DFT results

surface step CH2* + O* → CH* + OH* on the (0001) face of ruthenium by harmonic transition-state theory on RPBE//rev-vdW-DF2 → log10(k_f/s⁻¹) at 200 °C, per site at unit coverages 0.5, log10(k_f/s⁻¹) at 300 °C, per site at unit coverages 2.7, log10(k_f/s⁻¹) at 400 °C, per site at unit coverages 4.3, 300 °C reverse rate constant per site at unit coverages, log10(k/s⁻¹) 3.8
monoclinic ZrO2 of space group P21/c doped with Sc at a 12.5% cation-site fraction and F at a 6.25% anion-site fraction, fully relaxed, single Zr28Sc4O60F4 SQS by r2SCAN → average clamped static dielectric constant 19.0, minimum principal value of the static relative permittivity tensor at fixed strain 16.2, intermediate principal clamped static permittivity ε^S 20.0, highest principal component of the static clamped-strain permittivity 20.6
elementary step SiH2F2* + * → SiHF2* + H* on TaSi2(10-12) with Si termination by optB88-vdW//rev-vdW-DF2 (remark: not checked against measurements) → reaction energy for separately adsorbed reactants and products -0.22 eV
the gas-phase dissociative ionization e⁻ + BBrI → BBr + I⁺ + 2 e⁻ by B2GP-PLYP-D3(BJ)//ωB97X-D3(BJ) (remark: not checked against measurements) → thermodynamic threshold (T = 0 K) 12.34 eV
the gas-phase silylation Al(CH3CH(CH3)O)(CH3)2 + Si2H6 → Al(SiH3)(CH3)2 + SiH3OCH(CH3)2 by ωB97X-D3(BJ) → length of the newly formed Al–Si bond in the first product 2.45 angstrom, Mayer bond order of the new Al-Si bond in the first product 0.90, q_Al (Hirshfeld, product 1) 0.51 e, Si–O internuclear separation for the new bond in the second-listed product 1.64 angstrom, Mayer's bond order for the new silicon-oxygen bond in the second-listed product 1.13, Si Hirshfeld charge (product 2) 0.37 e
C interstitial at SiO2/4H-SiC interfaces on the two polar faces, 1.0 Å into the amorphous SiO2 from interface 1, the Si face, (0001), of 4H-SiC against SiO2, bonded to 1 H + 1 O + 1 Si at charge +2, bonded to 1 O + 3 Si at charge -2, Fermi level at the VBM of 4H-SiC, against graphite by r2SCAN (remark: one site in one model; not checked against measurements) → ΔE_f, charge state -2 9.99 eV
a-InGaZnO4 cooled at a rate of 270 × 10¹² K/s, O atom (bonded to 1 In and 2 Ga; 3.18 Å from the defect) at an O vacancy (charge +2; the missing O was bonded to 1 In, 1 Ga and 2 Zn; nearest metals Ga at 2.2 Å, In at 2.4 Å, Zn at 2.7 Å, Zn at 2.9 Å and Ga at 3.3 Å) by LAK on r²SCAN geometries (remark: such values missed their lab check; a learned potential made the glass) → ¹⁷O quadrupolar coupling constant C_Q 4.94 MHz
the aqueous oxidation of the Si-Si bond of SiH2F-SiH3 (a cluster model of silicon) by HO2⁻, 3 further explicit waters, etchant at 1 mol/L, multistep oxidation by ωB97M-V/SMD//B3LYP-D4 (remark: this method missed its lab check) → Gibbs free energy of the reactant complex relative to the separated reactants at 25 °C 22.1 kJ mol⁻¹, ΔG for forming the first intermediate, an adduct, from the separate reactants at 25 °C 8.6 kJ mol⁻¹, Gibbs energy of the second transition state relative to the separated reactants (Si-O forms and Si-O breaks, 25 °C) 16.0 kJ/mol, ΔG of the second intermediate vs. separated reactants (adduct, 25 °C) -34.9 kJ mol⁻¹, Gibbs energy of the third transition state relative to the separated reactants (Si-O forms, Si-Si breaks and O-O breaks, 25 °C) -1.1 kJ/mol, Gibbs energy ΔG of the post-reactive complex relative to the reactants at infinite separation (25 °C) -562.6 kJ mol⁻¹
gaseous Ta(NEt)F3, name: (ethylimido)trifluorotantalum by ωB97M-V without VV10//ωB97X-D3(BJ) (remark: not checked against measurements) → isotropic static electronic polarizability 10.7 Å³
F on O's site in amorphous In-Ga-Zn oxide (In:Ga:Zn = 4:2:3), charge +1, as a fluoride ion, with F bonded to Ga at 1.91 Å, Ga at 2.05 Å by r2SCAN (remark: a learned potential made the glass) → harmonic wavenumber of the highest localised defect vibration (host immobilised) 454 cm^-1, net Bader charge of that fluorine atom -0.81 e
RuCp2 adsorbed on a free monolayer of WSe2, coverage 0.66 per nm², intact by rev-vdW-DF2//r²SCAN+rVV10 (remark: not checked against measurements) → ΔE_ads (negative means binding) -0.42 eV
Ir adatom on freestanding h-BN (monolayer) with a four-atom pore, made by removing one N and its three neighbours, with each of the 6 rim atoms capped by a single H by rev-vdW-DF2 on r²SCAN+rVV10 geometries (remark: the same calculation in r2SCAN+rVV10 missed its lab check; a lower state that displaces an atom of the sheet isn't counted) → binding strength at the deepest site, measured from the isolated atom (positive if bound) 1.52 eV, energy relative to an adatom on the pristine sheet at its deepest site -0.53 eV
unsupported 5-cation-layer ZrO2 (111) slab cleaved from the monoclinic P21/c phase, with 2 NH in place of 2 O per face in a 49 Å² surface unit cell by LDA on r²SCAN+rVV10 geometries (remark: not checked against measurements) → surface energy σ (mean of both faces, relative to the crystal and free NH3 and H2O at 0 K) 2.1 J m⁻², formation energy relative to bulk monoclinic P21/c and gas-phase NH3 and H2O at 0 K 645.3 meV per cation, reaction energy ΔE per replacement of O with NH on the pristine film, consuming NH3 and releasing H2O (negative if favourable) 0.884 eV
polar o-HfO2 with 12.5% of the cations replaced by Ti, biaxially strained (+2%) (111) film, one Hf28Ti4O64 special quasi-random supercell, monodomain state, direction 1 the long axis and direction 3 the polar axis, with P measured from fluorite by r²SCAN+rVV10 (remark: not checked against measurements) → elastic stiffness C11 127 GPa, elastic stiffness C22 343 GPa, elastic stiffness C33 347 GPa, elastic stiffness C23 80 GPa, elastic stiffness C13 -7 GPa, elastic stiffness C12 22 GPa
tetragonal perovskite PbTiO3, point defect W_Ti, each chemical potential set to the energy per atom of the pure element by r²SCAN with HSE06 band edges (remark: not checked against measurements) → formation energy with the Fermi level at midgap 2.68 eV, thermodynamically stable charge state at E_F = E_VBM + E_g/2 2 e
aqueous [Ni(H2PO4)(H2O)5]⁺ ion, octahedral, triplet, ligand bound by 1 phosphoryl O, protonated at phosphoryl O ×2; ligand, in any protonation state: phosphate by B3LYP-D4/C-PCM with 12 explicit outer waters → average Ni–O(phosphoryl) bond length 2.086 angstrom, mean bond length ⟨Ni–O_w⟩ 2.108 angstrom, hydrogen-bond number N_HB (donor: solute, acceptor: outer waters) 10, number of H-bonds accepted from outer-shell waters 7